First-principles data

Q: What does PBEsol give for WC-type TaC (112̄0) [P6̄m2, hexagonal] (6.0 Å film)?
A: The density of states within about 0.2 eV of the Fermi level is 0.481 states/eV per atom.

Task: estimate the revPBE result for LaIrGe₃ (100) [I4mm, tetragonal] (4.5 Å film).
Answer: density of states within about 0.2 eV of the Fermi level 0.668 states/eV per atom